Simulation summary

Within r2SCAN meta-GGA, Mg2CrV3S8 in R-3m is found to have an average QTAIM atomic volume of Mg of 6.3 Å3, an average QTAIM atomic volume of Cr of 9.8 Å3, an average QTAIM atomic volume of V of 9.9 Å3 and an average QTAIM atomic volume of S of 27.0 Å3.
BaMg30NiO32 in P4/mmm was studied in HSE06 hybrid DFT, where its computed bandgap equals 4.72 eV.
PSe in P2$_1$/c was studied in r2SCAN+rVV10, where its electron effective mass along [010] equals 0.70 m₀, its m$_e$* at 11° from the ab-plane normal equals 2.4 m₀ and its electron effective mass at 11° from the a axis equals 3.0 m₀.
Within r2SCAN meta-GGA, Hf$_4$ZrCu in P4/mmm is found to have an E$_f$ of -0.03 eV per atom.
Cs$_2$KIrF$_6$ in Fm$\bar{3}$m was studied in r2SCAN shifted to the HSE06 gap, where its direct optical absorption onset E$_{onset}$ at 10 μm⁻¹ equals 8.94 eV, its α$_{dir}$(589 nm) equals 0.00 per μm and its photovoltaic efficiency limit of a 0.5 μm film from direct optical transitions equals 0.0 %.
Within r2SCAN meta-GGA, BaSrPt$_2$Ga$_2$ in P$\bar{3}$m1 is found to have a λ$_{dip}$ (reflectance) of 400 nm and a R at the reflectance dip of 32 %.
Within r2SCAN meta-GGA, NaCaP$_3$O$_9$ in P$\bar{1}$ is found to have a computed smallest direct gap of 6.43 eV.
Within r2SCAN shifted to the HSE06 gap, CsNaRe$_2$O$_8$ in P$\bar{3}$m1 is found to have a RI (long-wavelength limit) of 1.70, a high-frequency dielectric constant of 2.90, a n(589 nm) of 1.73, a birefringence Δn at long wavelengths of 0.005, an optical birefringence at 589 nm of 0.006 and a ν$_d$ of 33.
Within r2SCAN+rVV10, Y4SiPTe2 in P2/m, No. 10 is found to have an elastic constant C$_{11}$ of 135 GPa, an elastic constant C$_{12}$ of 35.8 GPa, an elastic constant C$_{13}$ of 48.1 GPa, an elastic constant C$_{22}$ of 135 GPa, an elastic constant C$_{23}$ of 49.3 GPa and an elastic constant C$_{33}$ of 120 GPa.
C$_{30}$H$_{30}$HgN$_4$ in P$\bar{1}$ was studied in r2SCAN+rVV10, where its average QTAIM atomic volume of N equals 13.1 Å3, its average QTAIM atomic volume of H equals 6.7 Å3, its average QTAIM atomic volume of Hg equals 25.9 Å3 and its average QTAIM atomic volume of C equals 10.3 Å3.
CrTe5 in P2/m was studied in r2SCAN+rVV10, where its Cr 3d partial density of states at the Fermi level per eV per Cr atom equals 0.14, its Te 5s partial density of states at the Fermi level per eV per Te atom equals 0.014 and its Te 5p partial density of states at the Fermi level per eV per Te atom equals 0.22.
NaAgPuBr$_6$ in P$\bar{3}$1c was studied in r2SCAN+U, where its E above hull equals 17 meV/atom and its crystal density equals 5.05 g/cm3.
SmCo2B2 in I4/mmm, No. 139 was studied in r2SCAN meta-GGA, where its λ$_{dip}$ (reflectance) equals 400 nm and its R at the reflectance dip equals 34 %.
Rb2NaMnI6 in R-3m was studied in r2SCAN+U+rVV10, where its average volume per atom equals 40.0 Å3/atom.
C$_{24}$H$_{28}$F$_{10}$N$_2$O$_6$ in P$\bar{1}$ was studied in r2SCAN+rVV10, where its electron effective mass m* equals 2.00 m₀.
Within r2SCAN meta-GGA, Ba$_6$NiPd$_2$Au in R3 is found to have a N(E$_F$) including spin-orbit coupling of 0.65 per eV per atom.
Within r2SCAN+rVV10, C$_{15}$H$_{12}$O$_2$ in P2$_1$ is found to have an electron DOS mass m$_{de}$ of 2.5 m₀, an effective DOS N$_c$ (T = 300 K) of 9.6e+19 per cm³, an energy separation between the two lowest conduction bands of 0.06 eV, a hole effective mass m$_p$* of 8.3 m₀, a density-of-states mass m$_d$* for holes of 11 m₀ and a VB effective density of states at 300 K of 9.3e+20 per cm³.
Within r2SCAN meta-GGA, SrPdAgAs$_2$ in P4/nmm is found to have an average volume per atom of 21.1 Å3/atom.
Tl$_3$CuO$_2$ in Pnnm was studied in r2SCAN+rVV10, where its electron effective mass m* equals 0.35 m₀.
Within r2SCAN meta-GGA, Ti$_4$Ni$_2$P$_3$ in Amm2 is found to have an elastic constant C$_{11}$ of 285 GPa, an elastic constant C$_{12}$ of 153 GPa, an elastic constant C$_{13}$ of 121 GPa, an elastic constant C$_{22}$ of 278 GPa, an elastic constant C$_{23}$ of 119 GPa and an elastic constant C$_{33}$ of 339 GPa.
Within r2SCAN meta-GGA, AcNiGa$_2$ in Cmmm is found to have a mean Bader charge on actinium atoms of 1.60 e, a mean Bader charge on nickel atoms of -0.63 e and a mean Bader charge on gallium atoms of -0.49 e.
Within r2SCAN meta-GGA, Ca$_2$Cu$_2$Al in C2/c is found to have a Cu 3d orbital occupancy per atom of 9.8, a centre of gravity of the occupied Cu 3d states with respect to the Fermi energy of -3.11 eV, an Al 3p orbital occupancy per atom of 3.3 and a centre of gravity of the occupied Al 3p states with respect to the Fermi energy of -1.97 eV.
Within r2SCAN + spin-orbit coupling, BaSrAsCl in R3m is found to have a magnitude of the valence-band spin splitting of 0.00 meV and a spin splitting of the conduction band of 0.00 meV.
Pd5PtGa2 in Pbam was studied in r2SCAN meta-GGA, where its Pd 4d partial density of states at the Fermi level per eV per Pd atom equals 0.87, its Pt 5d partial density of states at the Fermi level per eV per Pt atom equals 1.04, its Ga 4s partial density of states at the Fermi level per eV per Ga atom equals 0.22 and its Ga 4p partial density of states at the Fermi level per eV per Ga atom equals 0.15.
Within r2SCAN meta-GGA, Sc4SnBiN2 in P-6m2 is found to have an interband part of Im ε(ω) at a photon energy of 3 eV of 8.4 and an interband part of Im ε(ω) at a photon energy of 5 eV of 8.6.
CoRhPd in Cmcm was studied in r2SCAN meta-GGA, where its E$_f$ equals 0.00 eV per atom.
C$_{12}$H$_{14}$CuN$_4$O$_4$ in Fdd2 was studied in r2SCAN+rVV10 shifted to the HSE06 gap, where its real part of the refractive index for E ∥ a at 589 nm equals 1.70, its n (E ∥ b, λ = 589 nm) equals 1.67 and its refractive index along the c axis at 589 nm equals 1.63.
CuAg2 in I4/mmm was studied in r2SCAN meta-GGA, where its interband part of Im ε(ω) at a photon energy of 3 eV equals 4.4 and its interband part of Im ε(ω) at a photon energy of 5 eV equals 4.1.
Within r2SCAN meta-GGA, Heusler ScCo$_2$Sn is found to have a N(E$_F$) including spin-orbit coupling of 0.26 per eV per atom.
Cu2Mg(PO4)2 in C2 was studied in r2SCAN meta-GGA, where its E$_f$ equals -1.99 eV per atom.
indium sesquitelluride in C2/m was studied in r2SCAN+rVV10, where its E above hull equals 49 meV/atom, its cohesive energy equals 2.93 eV per atom, its crystal density equals 5.70 g/cm3 and its formation energy with SOC equals -0.368 eV per atom. Experimentally, In2Te3 (F-43m) has a cohesive energy of 2.72 eV per atom (heats of formation), a density of 5.8 g/cm³ and a formation enthalpy of -45.8 kcal/mol (298 K).
Within r2SCAN meta-GGA, Nb$_3$Sb$_3$O$_{13}$ in Cm is found to have a crystal density of 4.79 g/cm3.